[r2SCAN on HSE06 geometries] bixbyite In2O3 (space group Ia-3), Ga on In's site next to Mo on In's site, charge +1, spin 1, on the In site with 6 O at a mean 2.18 Å and the In site with 6 O at a mean 2.19 Å, about C1 symmetry, nucleus: In with 6 O at 2.11 to 2.28 Å, 3.38 Å from the atom with the most spin (remark: the isotropic part lacks core polarization): isotropic part of the ¹¹⁵In hyperfine interaction = 88.4 MHz, anisotropic ¹¹⁵In hyperfine interaction constant b (A∥ = a + 2b) = 1.08 MHz